Calculated properties

GeSi4C5 (space group P3m1), on the lattice of SnSi4C5; HSE06@PBE; calculated VBM–CBM gap: 2.48 eV
B3 aluminum arsenide, (001) biaxial strain, ε∥ = +1%, ε⊥ = 0; GGA-PBE; calculated VBM–CBM gap: 1.47 eV; vs measured: unstrained AlAs (F-43m): band gap = 2.2 eV (298 K)